With DFT-r2SCAN, we obtain for a Zn atom (bonded to 4 O; 3.24 Å from the defect) at an O vacancy holding one H (charge +1; as H on metal; the missing O was bonded to 2 In and 2 Zn; nearest metals In at 2.2 Å, Zn at 2.3 Å, Zn at 3.2 Å, In at 3.3 Å and Ga at 3.5 Å) in reduced-density amorphous InGaZnO4 (ρ = 5.24 g cm⁻³) (remark: such values missed their lab check; a learned potential made the glass; includes a lasting rearrangement of the glass; the sign means little, as η is near 1) a C_Q (e²qQ/h) of ⁶⁷Zn of 30.5 MHz and an asymmetry parameter of the nuclear quadrupole interaction of 0.96.